First-principles data

At the LDA level, orthorhombic C2Cr3 (Cmcm) shows a near-Fermi-level density of states (DOS, window half-width ≈ 0.4 eV) of 0.785 states/eV per atom.

At the PBEsol level, Si_Al in tetragonal AlMoNbTi (P4mm) (1 out of 8) shows a near-Fermi-level density of states (DOS, window half-width ≈ 0.4 eV) of 0.566 states/eV per atom.